Calculated properties

We ran GFN1-xTB (tight binding) on In₄P₃As in Amm2 (uniaxial strain ε = -1% along [001]) and found that its strain energy is 0.315 meV per atom and its uniaxial tensile stress (negative in compression) is -0.384 GPa.

When NaNbN₂ in R3̄m (uniaxial strain ε = +1% along [11̄00]) is calculated with optB88-vdW, the strain energy is 1.363 meV per atom and the uniaxial tensile stress (negative in compression) is 3.590 GPa.